Calculated properties

formula & space group & case & theory & E_vac − E_CBM [eV] & experiment \\
\hline
ordered Mg0.5Zn0.5O & Cm & (010) slab, 8.3 Å thick film & LDA & 3.55 & - \\
PbZrBr6 & P312 & sheet, 3 layers & r²SCAN+D3(BJ) & 4.24 & - \\
α-Ga2O3 & R-3c & (0001) slab, 13.5 Å thick film & PBEsol & 4.12 & Ga2O3 (C2/m): electron affinity = 4 eV (approximate) \\
BaSe2 & C2/c & (010) slab, 12.0 Å thick film & PBE & 3.09 & - \\
Al5PAs4 & R3m & (11-20) surface, 4.0 Å film & WC & 3.77 & - \\
ordered Cd0.5Zn0.5Se & Cm & (010) slab, 6.2 Å thick film & PBE & 3.81 & - \\
ordered Sc0.8In0.2N & I4/m & (001) slab, 9.1 Å thick film & LDA & 3.23 & - \\
SiO2 & - & (110) film, ~12 Å thick & r2SCAN & 4.16 & - \\